DFT results

Formula	Space group	System	Functional	Remark	Result
HfZrO4	Pc	C on O's site next to La on Hf's site, polar orthorhombic phase, Hf and Zr in alternate (001) planes, charge 0, spin 1/2, on the O site with 2 Hf and 2 Zr at a mean 2.19 Å, about C1 symmetry, nucleus: Zr with 7 O at 2.00 to 2.58 Å and 1 C at 2.15 Å, 2.15 Å from the atom with the most spin	HSE06	this charge is never the stable one	net spin on the atom (in its Voronoi cell) 0.002 electrons; net s spin on the atom (in its PAW sphere) -0.002 electrons; net d spin on the atom (in its PAW sphere) -0.001 electrons
monoclinic HfO<sub>2</sub>	-	silicon replacing hafnium complexed with strontium replacing hafnium, charge -1, spin 1/2, about C1 symmetry, nucleus: Si with 5 O at 1.67 to 1.84 Å, part of the defect, 3.0 Å from the atom with the most spin	HSE06	this charge is never the stable one	net spin on the atom (in its Voronoi cell) -0.003 electrons; net s spin on the atom (in its PAW sphere) -0.002 electrons; net p spin on the atom (in its PAW sphere) -0.004 electrons; net d spin on the atom (in its PAW sphere) 0.001 electrons
4H-SiC	P63mc	vanadium (V, which isn't a vacancy) on Si's site, 4H polytype, charge 0, spin 1/2, on the quasi-cubic site of Si, about Cs symmetry, nucleus: Si with 4 C at 1.87 to 1.89 Å, 3.09 Å from the atom with the most spin, mean of 2 alike, the higher in isotropic coupling's size of 2 such	PBEsol on HSE06 geometries	a mean over unlike nuclei or directions; not a gapped ground state in this method	net spin on the atom (in its Voronoi cell) 0.008 electrons
cubic GaP	-	silicon replacing gallium complexed with a phosphorus vacancy defect, charge +1, spin 1/2, about Cs symmetry, nucleus: Ga with 3 P at 2.38 to 2.44 Å, 3.65 Å from the atom with the most spin, mean of 2 alike	PBEsol on HSE06 geometries	this charge is never the stable one	net spin on the atom (in its Voronoi cell) 0.081 electrons
zircon-type HfSiO<sub>4</sub>	-	silicon-on-hafnium antisite defect complexed with an oxygen vacancy defect, charge +1, spin 1/2, about Cs symmetry, nucleus: Si with 5 O at 1.69 to 1.98 Å and 1 Si at 2.54 Å, part of the defect, 4.28 Å from the atom with the most spin	r²SCAN on HSE06 geometries	this charge is never the stable one	net spin on the atom (in its Voronoi cell) 0.008 electrons
rutile SnO2	P42/mnm	Re on Sn's site, charge +2, spin 1/2, about D2h symmetry, nucleus: Sn with 6 O at 2.04 to 2.14 Å, 3.22 Å from the atom with the most spin, mean of 2 alike	DD-PBE0 on HSE06 geometries	-	net spin on the atom (in its Voronoi cell) 0.021 electrons
zircon (ZrSiO<sub>4</sub>)	-	phosphorus replacing silicon complexed with a hydrogen interstitial defect, charge -1, spin 1/2, about C1 symmetry, nucleus: P with 1 H at 1.38 Å and 4 O at 1.58 to 1.71 Å, part of the defect, 3.83 Å from the atom with the most spin	HSE06	this charge is never the stable one	net spin on the atom (in its Voronoi cell) 0.007 electrons; net p spin on the atom (in its PAW sphere) 0.003 electrons; net d spin on the atom (in its PAW sphere) 0.003 electrons
zinc blende Si<sub>0.5</sub>Ge<sub>0.5</sub>	-	gallium replacing silicon complexed with gallium replacing silicon, an ordered alloy, charge -1, spin 1/2, about C2v symmetry, nucleus: Si with 4 Ge at 2.37 to 2.41 Å, 2.37 Å from the atom with the most spin, mean of 2 alike	r²SCAN on HSE06 geometries	the cell is far too small for this state	net spin on the atom (in its Voronoi cell) 0.005 electrons
zinc blende GaAs	-	silicon replacing arsenic complexed with silicon replacing arsenic, charge -1, spin 1/2, about C2v symmetry, nucleus: Si with 4 Ga at 2.38 to 2.44 Å, part of the defect and with the most spin, mean of 2 alike	DD-PBE0 on HSE06 geometries	probably depends on the cell's size	net spin on the atom (in its Voronoi cell) 0.118 electrons
diamond cubic Si	#227	substitutional gold dopant complexed with a substitutional indium dopant, charge +1, spin 1/2, about Cs symmetry, nucleus: Si with 4 Si at 2.35 to 2.36 Å, 3.73 Å from the atom with the most spin, mean of 2 alike	DD-PBE0 on HSE06 geometries	-	net spin on the atom (in its Voronoi cell) 0.026 electrons
diamond (C)	-	substitutional iridium dopant, charge 0, spin 1/2, about C3v symmetry, nucleus: Ir with 12 C at 1.84 to 2.58 Å, part of the defect and with the most spin	DD-PBE0 on HSE06 geometries	-	net spin on the atom (in its Voronoi cell) 0.293 electrons
hexagonal La2O3	P-3m1	Y on La's site next to Zr on La's site, charge 0, spin 1/2, about Cs symmetry, nucleus: Zr with 5 O at 2.06 to 2.13 Å, part of the defect and with the most spin	HSE06	this charge is never the stable one	net spin on the atom (in its Voronoi cell) 0.177 electrons; net s spin on the atom (in its PAW sphere) 0.011 electrons; net p spin on the atom (in its PAW sphere) 0.003 electrons; net d spin on the atom (in its PAW sphere) 0.083 electrons; net f spin on the atom (in its PAW sphere) 0.001 electrons